{"compound": "Na2LiAs9", "space_group": "C2/m", "method": "GGA-PBEsol", "remark": "without LO-TO splitting", "highest-frequency Γ mode without LO–TO splitting [cm⁻¹]": 418}
{"compound": "RbVF6", "space_group": "R-3m", "method": "r²SCAN", "reciprocal of the direction-averaged inverse hole effective mass [m₀]": 4.296}
{"compound": "SrCaBi3", "space_group": "C2/c", "method": "WC", "mean density of states in a window of roughly ±0.4 eV centred on E_F [states/eV per atom]": 0.422}
{"compound": "Zr4AsC2S", "space_group": "P-6m2", "method": "r²SCAN", "bulk resistivity at room temperature [μΩ·cm]": 32.3}
{"compound": "RhIr2Al3", "space_group": "P4/mmm", "method": "GGA-PBEsol", "formation energy from the elements [eV/atom]": -0.98}
{"compound": "Nb6CN2", "space_group": "P-31m", "method": "GGA-PBEsol", "formation energy from the elements [eV/atom]": -0.91}
{"compound": "CaMnS2O8", "space_group": "C2/m", "method": "r2SCAN+rVV10", "net spin moment [Bohr magnetons per atom]": 0.42}
{"compound": "LiGeNO", "space_group": "Pmmn", "method": "GGA-PBEsol", "remark": "without LO-TO splitting", "highest-frequency Γ mode without LO–TO splitting [cm⁻¹]": 737}
{"compound": "NaLaIn2Cl6", "space_group": "R3", "method": "r²SCAN", "calculated bandgap [eV]": 3.87}
{"compound": "SrAgBi", "space_group": "I41md", "system": "external pressure of 1 GPa", "method": "r²SCAN", "a-axis lattice constant [Å]": 4.676, "lattice constant c [Å]": 16.91, "density [g/cm3]": 7.264, "⟨d_NN⟩ [Å]": 3.030, "d_min(Bi–first shell) [Å]": 2.755, "longest Bi bond length in the first coordination shell [Å]": 2.771}
{"compound": "Mg3Cd2ZnO6", "space_group": "Amm2", "method": "DFT-LDA", "reciprocal of the direction-averaged inverse hole effective mass [m₀]": 2.169}
{"compound": "Ti2Ni2GeSi", "space_group": "R3m", "method": "r²SCAN", "remark": "without LO-TO splitting", "highest-frequency Γ mode without LO–TO splitting [cm⁻¹]": 359}
{"compound": "WMo2S4Te2", "space_group": "Cm", "system": "+2% uniaxial strain along [010], other dimensions held", "method": "optB88-vdW", "calculated smallest valence-to-conduction band gap at the same k-point [eV]": 1.104}
{"compound": "B3 MgTe", "system": "+2% strain along the [001] axis, no transverse cell relaxation", "method": "r²SCAN", "elastic strain energy [meV atom⁻¹]": 2.026, "uniaxial normal stress (compression negative) [GPa]": 0.955}
{"compound": "NaLiAu2Pb2Te4", "space_group": "P2", "system": "-3% strain along the [100] axis, no transverse cell relaxation", "method": "HSE", "calculated bandgap [eV]": 1.18}
{"compound": "InSbO3", "space_group": "R3m", "method": "mBJ", "effective mass of electrons [m₀]": 0.60}